DFT results

[r²SCAN on r²SCAN+rVV10 geometries] α-cristobalite SiO2(101) with 4.9 single silanols per nm², C atom (in C8H23HfN4; bonded to 2 H, N and C; one of 2 alike) of the adsorbed product of the step O-Hf(NEtMe)3* + Me2NNH2 → O-Hf(NEtMe)2(NHNMe2)* + HNEtMe (earlier: Hf(NEtMe)4 binds at O-H and loses NEtMe as HNEtMe), coverage 0.61 per nm² (remark: the product may have lower forms): net Bader charge of the carbon atom in the ground state = 0.39 e, Q_Bader of C (final state, incl. core-hole charge) = -0.74 e, increase in the adsorbate's Bader electron population with the core hole (an overestimate of the charge transfer) = 0.07